* HfO₂(-111) (monoclinic, hydroxylated, 2.3 terminal OH + 2.3 bridging OH + 2.3 H₂O per nm²), F atom (bonded to Hf of the surface) of reacted F2 (split into 2 × F (on Hf)), θ = 0.76 nm⁻²: PBEsol ΔSCF on r2SCAN+rVV10 geometries (remark: its lab check passed, but had no case like this; other products may be lower) EB(F 1s) (adsorbate-free surface E_vac = 0, calibrated to one experimental line) 688.46 eV